tetragonal Er2BiN2 (space group I4/mmm); PBEsol+SOC; density of states within about 0.2 eV of the Fermi level: 2.651 states/eV per atom; largest spin moment on one atom: 2.560 μB; largest orbital moment on one atom, in size: 3.180 μB
orthorhombic Y2ZnSi2 (space group Immm); r2SCAN; density of states within about 0.2 eV of the Fermi level: 0.626 states/eV per atom; Drude plasma energy (mean over directions): 4.201 eV; resistivity times mean free path, ρλ (mean over directions): 13.56 10⁻¹⁶ Ω m²
trigonal Zr4Si2CN (space group P-3m1), -2.25% biaxial strain parallel to (0001), zero out-of-plane strain; PBEsol; density of states within about 0.2 eV of the Fermi level: 0.331 states/eV per atom; energy relative to the unstrained cell: 18.97 meV/atom; mean in-plane stress, positive in tension: -9.219 GPa
half-Heusler CuMgBi, at 3 gigapascals; TASK; density of states within about 0.2 eV of the Fermi level: 0.071 states/eV per atom
rhombohedral Mg2PtZn3 (space group R-3m); r2SCAN+SOC; density of states within about 0.2 eV of the Fermi level: 0.252 states/eV per atom
Ni7Ag (space group Fm-3m), on the lattice of Pd7Ag; HSE06 (remark: doubtful); density of states within about 0.2 eV of the Fermi level: 0.271 states/eV per atom
cubic Nb2CrRu (space group Fm-3m); PBEsol; density of states within about 0.2 eV of the Fermi level: 0.491 states/eV per atom; shear modulus (Hill average): 94.09 GPa; Young's modulus (Hill average): 250.3 GPa; elastic constant C11: 445.4 GPa; elastic constant C12: 146.2 GPa; elastic constant C44: 68.35 GPa
Au2In2SnSb (space group P-4m2); rVV10; density of states within about 0.2 eV of the Fermi level: 0.438 states/eV per atom
cubic Y2GaAg (space group Fm-3m); HSE06; density of states within about 0.2 eV of the Fermi level: 0.475 states/eV per atom; mean Fermi velocity: 4.307 10⁵ m/s
ZrGa2-type TiAl2, (100) in-plane biaxial strain of -1%; HSE03; density of states within about 0.2 eV of the Fermi level: 0.318 states/eV per atom; energy relative to the unstrained cell: 2.420 meV/atom; mean in-plane stress, positive in tension: -2.517 GPa
rhombohedral Rh2PtCoAl4 (space group R-3m); LDA; density of states within about 0.2 eV of the Fermi level: 0.698 states/eV per atom; spin polarisation near the Fermi level: 3.36 %; largest spin moment on one atom: 0.195 μB
ZrInZn2 (space group P4/mmm); r2SCAN; density of states within about 0.2 eV of the Fermi level: 0.326 states/eV per atom; Drude plasma energy (mean over directions): 4.727 eV; Drude plasma energy (in the basal plane): 4.594 eV; Drude plasma energy (along c): 4.981 eV; resistivity times mean free path, ρλ (mean over directions): 16.78 10⁻¹⁶ Ω m²; resistivity times mean free path, ρλ (in the basal plane): 18.54 10⁻¹⁶ Ω m²
orthorhombic TaZrWSi6 (space group Fmm2); PBEsol; density of states within about 0.2 eV of the Fermi level: 0.229 states/eV per atom; shear modulus (Hill average): 139.3 GPa; Young's modulus (Hill average): 332.9 GPa; Poisson's ratio (Hill average): 0.195; longitudinal speed of sound in a polycrystal: 6.826 km/s; transverse speed of sound in a polycrystal: 4.201 km/s
cubic CdLaYAl (space group F-43m), constrained to the MgLaYAl lattice; r2SCAN-L; density of states within about 0.2 eV of the Fermi level: 0.756 states/eV per atom; mean Fermi velocity: 3.119 10⁵ m/s
orthorhombic Mo2AlRh (space group Cmmm); LDA (remark: doubtful); density of states within about 0.2 eV of the Fermi level: 0.662 states/eV per atom; mean Fermi velocity: 4.592 10⁵ m/s
SiWCN (space group P3m1); PBEsol; density of states within about 0.2 eV of the Fermi level: 0.641 states/eV per atom; mean Fermi velocity: 2.737 10⁵ m/s; shear modulus (Hill average): 126.0 GPa; Young's modulus (Hill average): 325.8 GPa; elastic constant C11: 459.6 GPa; elastic constant C12: 131.6 GPa
AuCuIn4 (space group P4/mmm), -0.5% biaxial strain in the (110) plane; r2SCAN; density of states within about 0.2 eV of the Fermi level: 0.324 states/eV per atom; energy relative to the unstrained cell: 0.305 meV/atom; mean in-plane stress, positive in tension: -0.364 GPa
tetragonal NbAg5 (space group P4/mmm); WC; density of states within about 0.2 eV of the Fermi level: 0.535 states/eV per atom
tetragonal YTiPO (space group P4/nmm); rSCAN; density of states within about 0.2 eV of the Fermi level: 0.416 states/eV per atom
AuCu3Zn4 (space group P4/mmm); SG4; density of states within about 0.2 eV of the Fermi level: 0.251 states/eV per atom
P2Te (space group P21/m), on the lattice of P2Se; BEEF-vdW; density of states within about 0.2 eV of the Fermi level: 0.216 states/eV per atom
tetragonal AuInSn (space group P4_2/mmc); r2SCAN+D3(BJ); density of states within about 0.2 eV of the Fermi level: 0.318 states/eV per atom
tetragonal LuZrZnCd (space group I4/mmm); MS-PBEl; density of states within about 0.2 eV of the Fermi level: 0.903 states/eV per atom
KS8 (space group I4/mmm); r2SCAN+D4; density of states within about 0.2 eV of the Fermi level: 0.517 states/eV per atom
In2AlGaN3As (space group Cm); HSE06; density of states within about 0.2 eV of the Fermi level: 0.090 states/eV per atom
Nb2Ru5Ir (space group Amm2), on the lattice of V2Ru5Ir; HSE06; density of states within about 0.2 eV of the Fermi level: 0.744 states/eV per atom
Ca2Ag3 (space group Immm), on the lattice of Ca2Pd3; WC; density of states within about 0.2 eV of the Fermi level: 0.514 states/eV per atom
orthorhombic MnLi5 (space group Cmmm), constrained to the MnPt5 lattice; AM05; density of states within about 0.2 eV of the Fermi level: 0.687 states/eV per atom; spin polarisation near the Fermi level: -40.87 %; largest spin moment on one atom: 3.851 μB
tetragonal NiLi3 (space group P4/mmm); HSE06 (remark: doubtful: it relaxed to a cell whose proportions differ from the given one's by over 8%); density of states within about 0.2 eV of the Fermi level: 0.374 states/eV per atom; mean Fermi velocity: 7.645 10⁵ m/s; shear modulus (Hill average): 9.00 GPa; Young's modulus (Hill average): 24.26 GPa; elastic constant C11: 47.34 GPa; elastic constant C12: 7.48 GPa
Zr3HfN2 (space group Amm2); HSE06; density of states within about 0.2 eV of the Fermi level: 0.355 states/eV per atom
tetragonal Co2PdPt5 (space group I4/mmm); r2SCAN; density of states within about 0.2 eV of the Fermi level: 0.774 states/eV per atom; spin polarisation near the Fermi level: -19.48 %; largest spin moment on one atom: 2.278 μB
La4Mg3Ga (space group R-3m), at 3 GPa; r2SCAN; density of states within about 0.2 eV of the Fermi level: 0.942 states/eV per atom